Simulation summary

| Formula | Symmetry | Functional | Shear modulus (Hill average) [GPa] | Young's modulus (Hill average) [GPa] | Poisson's ratio (Hill average) | Vickers hardness (empirical estimate) [GPa] | Longitudinal speed of sound in a polycrystal [km/s] | Transverse speed of sound in a polycrystal [km/s] |
|---|---|---|---|---|---|---|---|---|
| B3PAsSb | Cm | PET-OMat-S (machine-learned potential) | 106.8 | 248.4 | 0.162 | 16.13 | 7.303 | 4.636 |